Simulation summary

Compound; Space group; Method; Result
O6RhScSr3; R-3c, #167; r2SCAN; "root-mean-square displacement of Sr along one axis at 298 K 0.073 Å; root-mean-square displacement of Sc along one axis at 298 K 0.063 Å; root-mean-square displacement of Rh along one axis at 298 K 0.054 Å; root-mean-square displacement of O along one axis at 298 K 0.079 Å"
Ca2FeAlO5 (C4AF); Ima2, #46; r²SCAN+U; "root-mean-square displacement of Ca along one axis at 298 K 0.086 Å; root-mean-square displacement of Fe along one axis at 298 K 0.072 Å; root-mean-square displacement of Al along one axis at 298 K 0.064 Å; root-mean-square displacement of O along one axis at 298 K 0.086 Å"
B2MnO6Sr2; C2/m, #12; r²SCAN+U; "root-mean-square displacement of Sr along one axis at 298 K 0.083 Å; root-mean-square displacement of Mn along one axis at 298 K 0.080 Å; root-mean-square displacement of B along one axis at 298 K 0.075 Å; root-mean-square displacement of O along one axis at 298 K 0.091 Å"
Bi5Gd3O12; I-43m, #217; r2SCAN; "root-mean-square displacement of Gd along one axis at 298 K 0.082 Å; root-mean-square displacement of Bi along one axis at 298 K 0.079 Å; root-mean-square displacement of O along one axis at 298 K 0.099 Å"
SiTe2; P21/c; r²SCAN+rVV10; "root-mean-square displacement of Si along one axis at 298 K 0.136 Å; root-mean-square displacement of Te along one axis at 298 K 0.149 Å"
SrCu3Ti4O12 (strontium copper titanate); Im-3, #204; r2SCAN; "root-mean-square displacement of Sr along one axis at 298 K 0.063 Å; root-mean-square displacement of Cu along one axis at 298 K 0.069 Å; root-mean-square displacement of Ti along one axis at 298 K 0.078 Å; root-mean-square displacement of O along one axis at 298 K 0.068 Å"
B3BiNiO7; Aem2, #39; r²SCAN+U; "root-mean-square displacement of Bi along one axis at 298 K 0.070 Å; root-mean-square displacement of Ni along one axis at 298 K 0.060 Å; root-mean-square displacement of B along one axis at 298 K 0.061 Å; root-mean-square displacement of O along one axis at 298 K 0.065 Å"
PPrS4; I41/acd, #142; r2SCAN; "root-mean-square displacement of Pr along one axis at 298 K 0.101 Å; root-mean-square displacement of P along one axis at 298 K 0.098 Å; root-mean-square displacement of S along one axis at 298 K 0.115 Å"
Cu2AlBSe4; I-4; r2SCAN; "root-mean-square displacement of Cu along one axis at 298 K 0.117 Å; root-mean-square displacement of Al along one axis at 298 K 0.089 Å; root-mean-square displacement of B along one axis at 298 K 0.087 Å; root-mean-square displacement of Se along one axis at 298 K 0.084 Å"
Ba4FeTi2O10; Cmce; r²SCAN+U; "root-mean-square displacement of Ba along one axis at 298 K 0.087 Å; root-mean-square displacement of Fe along one axis at 298 K 0.065 Å; root-mean-square displacement of Ti along one axis at 298 K 0.067 Å; root-mean-square displacement of O along one axis at 298 K 0.095 Å"
orthorhombic distrontium germanide; Pnma, #62; r2SCAN; "root-mean-square displacement of Sr along one axis at 298 K 0.128 Å; root-mean-square displacement of Ge along one axis at 298 K 0.118 Å"
N2O3Ti3; Cmcm, #63; r2SCAN; "root-mean-square displacement of Ti along one axis at 298 K 0.063 Å; root-mean-square displacement of O along one axis at 298 K 0.081 Å; root-mean-square displacement of N along one axis at 298 K 0.064 Å"